The etch step *GaF + HCl(g) → *GaF-Cl + H (on 1 N) (HCl splitting its H-Cl bond) on GaN(10-10), with one F on each top Ga and one H on each top N (0.99 nm² cell) was studied in r2SCAN+rVV10 (remark: not checked against measurements; other bonds change too), where its E_product,min − E_reactants for the same dissociation, product bonding not necessarily as written equals 0.06 eV.
The etch step CCl4(g) → CCl2 (near the surface, with no covalent bond to it) + Cl (on 1 Ge) + Cl (on 1 Si) (CCl4 breaking its C-Cl bond) on clean, dimer-reconstructed Si0.5Ge0.5(100) with buckled dimers in a p(2×2) cell (computational cell spanning 1.22 nm² in the surface plane) was studied in rev-vdW-DF2//r2SCAN+rVV10 (remark: not checked against measurements; one random arrangement of the alloy), where its E_product,min − E_reactants for the same dissociation, product bonding not necessarily as written equals -3.26 eV.
The etch step HBr(g) → Br (on 3 Ir) + H (on 1 Ir) (HBr breaking its H-Br bond) on pristine Ir(111) surface (simulation cell with a 1.02 nm² cross-section parallel to the surface) was studied in r2SCAN+rVV10 (remark: not checked against measurements), where its overall reaction energy of the same dissociative step from non-interacting reactants to the most stable final state found (which may not be bonded as written) equals -1.98 eV.